Simulation summary

According to LAK on r2SCAN geometries, 3C-SiC (F-43m) with V on 1.56% of the Si sites (7.6×10²⁰ cm⁻³) (periodic array of neutral dopants, at the undoped r2SCAN lattice, site symmetry -42m, no spin-orbit coupling) (remark: not checked against measurements; another form is close in energy, and other methods may prefer it) has a calculated mean energy of the second-lowest majority-spin V d gap level relative to the VBM of 2.11 eV, a calculated bottom of the second-lowest majority-spin V d level in the gap (above the valence band edge) of 2.04 eV, a calculated top of the second-lowest majority-spin V d level in the gap (above the valence band edge) of 2.14 eV, a filling of the second majority-spin V d level in the gap, counted from the bottom of 0.0 % and a share on V of the second-lowest majority-spin V d level in the gap of 85 %.
According to TASK on r2SCAN geometries, vanadium-doped β-Ga₂O₃ (C2/m) at a doping level of 6.3×10²⁰ cm⁻³ (1.67% of the gallium sites) (periodic neutral impurity centers, 6 O in the first coordination shell, pristine r2SCAN lattice vectors, non-SOC calculation) (remark: not checked against measurements) has a calculated mean energy of the second-lowest majority-spin V d gap level relative to the VBM of 2.64 eV, a calculated bottom of the second-lowest majority-spin V d level in the gap (above the valence band edge) of 2.64 eV, a calculated top of the second-lowest majority-spin V d level in the gap (above the valence band edge) of 2.65 eV, a filling of the second majority-spin V d level in the gap, counted from the bottom of 100 % and a share on V of the second-lowest majority-spin V d level in the gap of 86 %.